Within r2SCAN+rVV10, cubic BaZrO3(100) with a trirutile MgTa2O6(100) overlayer is found to have a work of separation of 1.42 J/m², a shortest distance across of 1.82 Å and an interface dipole of 1.88 eV.

P-3m1 SrMg2N2(10-11) on P63mc CdSe(10-10), fit 2 was studied in r2SCAN+rVV10, where its work of separation equals 0.779 J/m², its shortest distance across equals 2.24 Å and its interface dipole equals -2.07 eV.

hexagonal ZrB2(0001) with a cubic Ir(111) overlayer was studied in r2SCAN+rVV10, where its work of separation equals 6.13 J/m², its shortest distance across equals 2.60 Å and its contact potential equals 0.892 eV.

MoC(10−10) (tungsten carbide structure) with a Pd(111) overlayer was studied in r2SCAN+rVV10, where its work of separation equals 4.57 J/m², its work of adhesion (at most twice the metal's surface energy) equals 3.78 J/m², its contact angle equals 0 degrees and its spacing equals 1.72 Å.

P6/mmm HfB2(0001) on P63/mmc BaNiO3(10-10) was studied in r2SCAN+rVV10 (remark: this method failed a lab check: work of separation), where its work of separation equals 4.03 J/m².

cubic Mg2Ge(110) with a half-Heusler DyNiSb(110) overlayer was studied in r2SCAN+rVV10, where its work of separation equals 1.81 J/m², its shortest distance across equals 2.43 Å and its interface dipole equals -0.0226 eV.

tetragonal CuGaSe2(101) with an orthorhombic BaTiO3(010) overlayer, fit 2 was studied in r2SCAN+rVV10, where its work of separation equals 0.799 J/m², its shortest distance across equals 1.89 Å and its interface dipole equals -1.11 eV.

Within r2SCAN+rVV10, orthorhombic Ta3N5(001) with an orthorhombic ScGe(001) overlayer (remark: this method failed a lab check: work of separation) is found to have a work of separation of 2.73 J/m².

Within r2SCAN+rVV10, tetragonal WO3(001) with a cubic ScSe(100) overlayer (remark: this method failed a lab check: work of separation) is found to have a work of separation of 1.61 J/m².

monoclinic Ba3As14(001) with a cubic TiC(100) overlayer was studied in r2SCAN+rVV10 (remark: this method failed a lab check: work of separation), where its work of separation equals 0.688 J/m².

Within r2SCAN+rVV10, hexagonal MoTe2(0001) with a tetragonal KAgO(110) overlayer is found to have a work of separation of 0.318 J/m², a shortest distance across of 3.48 Å and an interface dipole of -0.853 eV.

Within r2SCAN+rVV10, cubic ZnGa2O4(100) with an orthorhombic MoO3(100) overlayer is found to have a work of separation of 0.813 J/m², a shortest distance across of 1.90 Å and an interface dipole of -0.227 eV.

monoclinic V2O5(001) with an orthorhombic Zn2SnO4(101) [spinel (111)] overlayer was studied in r2SCAN+rVV10, where its work of separation equals 0.569 J/m², its shortest distance across equals 2.00 Å and its interface dipole equals -2.15 eV.

Fd-3m ZnAl2S4(111) on R-3m Bi2Se3(0001) was studied in r2SCAN+rVV10, where its work of separation equals 0.571 J/m², its shortest distance across equals 2.38 Å and its interface dipole equals 0.630 eV.

tetragonal Dy2O2Te(101) with an orthorhombic Na2PtO2(011) overlayer was studied in r2SCAN+rVV10, where its work of separation equals 1.11 J/m², its shortest distance across equals 2.16 Å and its interface dipole equals -1.00 eV.

Within r2SCAN+rVV10, P4/nmm BaZrN2(001) on Immm Na2PtO2(001), fit 2 is found to have a work of separation of 0.738 J/m², a shortest distance across of 2.44 Å and an interface dipole of -0.00951 eV.